Simulation summary

compound  space group  system  method  remark  result
Rb₃At₂IBr₃Cl₃  Cm  -  PET-MAD-S 1.6+D3(BJ) (machine-learned potential)  -  shear modulus (Hill average) 4.49 GPa; Young's modulus (Hill average) 12.13 GPa; Poisson's ratio (Hill average) 0.350; longitudinal speed of sound in a polycrystal 2.087 km/s; transverse speed of sound in a polycrystal 1.001 km/s; elastic Debye temperature 102.0 K
dipotassium disulfide (KS)  P6₃/mmc  -  HSE06  -  calculated band gap 2.67 eV
tungsten diarsenide (WAs₂)  C2/m  +3% [010] uniaxial strain, lateral dimensions fixed  PBEsol  -  lowest optical phonon at the zone centre (negative if imaginary) 118.0 cm⁻¹
Ag₂HfZn₃  P4/mmm  at the lattice parameters of Mg₂HfZn₃  MS1  -  density of states within about 0.2 eV of the Fermi level 0.425 states/eV per atom
CaLaAuCu  Amm2  at the lattice parameters of CaLaPdCu  SevenNet-0 (machine-learned potential)  without LO-TO splitting  highest zone-center phonon 149 cm-1
ZrTiNi2Ge2  R3m  -  PET-OMat-S (machine-learned potential)  -  highest zone-centre vibration of the computed cell 278.6 cm⁻¹
YAgSSe  Cmm2  -  PET-MAD-S 1.6 (machine-learned potential)  -  shear modulus (Hill average) 28.56 GPa; Young's modulus (Hill average) 74.29 GPa; energy relative to the P21 structure -0.87 meV/atom; Poisson's ratio (Hill average) 0.301; longitudinal speed of sound in a polycrystal 4.263 km/s; transverse speed of sound in a polycrystal 2.276 km/s
Ge4SSe2Te  Cmmm  -  PBEsol  without LO-TO splitting  highest zone-center phonon 181 cm-1